Calculated properties

PBE gives orthorhombic Bi1 Nb1 O6 Pb2 (Amm2) a theoretical density of 7.446 g/cm^3, a mean nearest-neighbour distance of 2.070 Å, a lattice parameter along the a axis of 8.066 Å, a cell parameter along the b axis of 6.395 Å, a length of lattice vector c of 7.023 Å and a ⟨dNN⟩ (Bi site, 2-fold coordination) of 2.242 Å.
HSE06 gives tetragonal ZrOS (P4/nmm) a calculated lowest direct bandgap of 1.630 eV.
PBEsol predicts that CaScFe4 (F-43m) has a net magnetic moment μ of 0.90 μB/atom.
HSE06@PBE predicts that monoclinic Al1 B5 N6 (Cm) (+2.4% biaxial strain in the (001) plane) has a calculated lowest direct bandgap of 7.075 eV.